Relaxed structures from a DFT study of these cases:
- solid Fe(C14H14O2) (C14H14O2 has SMILES c1cc2[c-](c1)COCc1ccc[c-]1COC2); molecular crystal
- gaseous Fe(C14H14O2) (C14H14O2 has SMILES c1cc2[c-](c1)COCc1ccc[c-]1COC2)

They can include metastable forms, forms that only their symmetry keeps from distorting, and reference structures, such as a clean host or a free molecule. Many lattices were held, and may come from another functional.

The crystal (Fe(C14H14O2)), relaxed in rev-vdW-DF2 with the lattice free:
{"group": "P2_1/c", "cell": {"a": 12.698, "b": 11.841, "c": 17.173, "beta": 125.44}, "sites": [["C", "4e", 0.0475, 0.1517, 0.0239], ["C", "4e", 0.0637, 0.7434, 0.7058], ["C", "4e", 0.1004, 0.1826, 0.125], ["C", "4e", 0.112, 0.0976, 0.6108], ["C", "4e", 0.1184, 0.7303, 0.8095], ["C", "4e", 0.1299, 0.2044, 0.6645], ["C", "4e", 0.1378, 0.626, 0.8592], ["C", "4e", 0.1421, 0.1048, 0.2021], ["C", "4e", 0.1715, 0.6799, 0.3796], ["C", "4e", 0.1815, 0.5581, 0.3614], ["C", "4e", 0.1893, 0.2143, 0.7657], ["C", "4e", 0.1974, 0.1681, 0.2887], ["C", "4e", 0.2025, 0.6505, 0.9587], ["C", "4e", 0.223, 0.73, 0.4713], ["C", "4e", 0.2456, 0.1543, 0.0328], ["C", "4e", 0.261, 0.74, 0.7143], ["C", "4e", 0.3134, 0.0969, 0.625], ["C", "4e", 0.3419, 0.1828, 0.1364], ["C", "4e", 0.3588, 0.726, 0.82], ["C", "4e", 0.3727, 0.2053, 0.678], ["C", "4e", 0.3821, 0.5612, 0.3737], ["C", "4e", 0.4074, 0.6201, 0.8701], ["C", "4e", 0.4108, 0.1029, 0.2135], ["C", "4e", 0.4127, 0.6849, 0.391], ["C", "4e", 0.4602, 0.2178, 0.7802], ["C", "4e", 0.4829, 0.164, 0.3021], ["C", "4e", 0.4903, 0.6434, 0.9706], ["C", "4e", 0.4938, 0.737, 0.4835], ["Fe", "4e", 0.2899, 0.2023, 0.2252], ["Fe", "4e", 0.3069, 0.7072, 0.9087], ["H", "4e", 0.0091, 0.0841, 0.553], ["H", "4e", 0.0159, 0.2288, 0.9795], ["H", "4e", 0.0248, 0.2047, 0.3308], ["H", "4e", 0.0362, 0.5948, 0.5049], ["H", "4e", 0.0374, 0.6594, 0.6708], ["H", "4e", 0.1088, 0.5425, 0.8264], ["H", "4e", 0.1297, 0.5432, 0.2838], ["H", "4e", 0.1361, 0.0131, 0.1954], ["H", "4e", 0.1382, 0.505, 0.3886], ["H", "4e", 0.1457, 0.0238, 0.6593], ["H", "4e", 0.2102, 0.2326, 0.9898], ["H", "4e", 0.226, 0.1447, 0.8167], ["H", "4e", 0.2281, 0.5887, 0.014], ["H", "4e", 0.2332, 0.6557, 0.6795], ["H", "4e", 0.2394, 0.1334, 0.3598], ["H", "4e", 0.2715, 0.684, 0.5387], ["H", "4e", 0.2915, 0.1011, 0.0077], ["H", "4e", 0.3021, 0.7107, 0.1835], ["H", "4e", 0.3265, 0.5427, 0.2963], ["H", "4e", 0.3439, 0.0789, 0.5777], ["H", "4e", 0.3471, 0.0264, 0.677], ["H", "4e", 0.3823, 0.537, 0.8363], ["H", "4e", 0.4042, 0.0113, 0.2053], ["H", "4e", 0.4529, 0.1928, 0.9482], ["H", "4e", 0.4569, 0.6284, 0.1261], ["H", "4e", 0.4579, 0.0818, 0.4721], ["H", "4e", 0.4729, 0.5122, 0.4116], ["H", "4e", 0.4992, 0.1489, 0.8319], ["O", "4e", 0.1365, 0.0885, 0.0133], ["O", "4e", 0.1469, 0.698, 0.1874], ["O", "4e", 0.1744, 0.0975, 0.5621], ["O", "4e", 0.3132, 0.5173, 0.411]]}

A free molecule (14 C, 1 Fe, 14 H and 2 O atoms), relaxed in rev-vdW-DF2:
31
pbc="F F F"
H -2.912 0.367 1.764
H -2.254 -1.144 1.058
H -0.153 -2.455 2.135
H 1.481 -2.272 1.432
H -2.072 -1.273 -1.263
H -2.599 0.145 -2.224
H 1.666 -2.402 -0.925
H 0.159 -2.676 -1.85
H 1.681 2.655 1.853
H 1.972 2.449 -1.85
H -0.999 2.639 1.413
H 2.536 0.079 1.888
H -0.744 2.459 -1.832
H 2.799 -0.107 -1.468
O -2.651 0.45 -0.233
O -0.145 -2.407 0.122
C -2.189 -0.04 1.04
C 0.427 -1.934 1.356
C -2.001 -0.174 -1.356
C 0.616 -2.068 -1.052
C 1.056 1.772 1.738
C 1.329 1.579 -1.738
C -0.359 1.765 1.52
C 1.507 0.414 1.762
C -0.103 1.584 -1.742
C 1.766 0.23 -1.541
C -0.797 0.399 1.4
C 0.371 -0.447 1.546
C -0.566 0.236 -1.542
C 0.603 -0.611 -1.411
Fe 0.574 0.788 0.001
